{"formula": "ScPb2BiO6", "sg": "Fm-3m", "xc": "r2SCAN", "me* [m₀]": 0.43}
{"formula": "MgSiAs2O8", "sg": "Amm2", "case": "uniaxial [010] strain of +1%", "xc": "mBJ", "me* [m₀]": 0.51}
{"formula": "Mo2Se3Te", "sg": "P3m1", "case": "-0.5% uniaxial strain along [11-20]", "xc": "PBE+D3(BJ)", "remark": "doubtful", "me* [m₀]": 0.54}
{"formula": "ScSe", "sg": "P-3m1", "xc": "PET-MAD-S 1.6 (machine-learned potential)", "remark": "doubtful: it includes the strain energy of another functional's geometry", "ΔEf [eV per atom]": -1.67}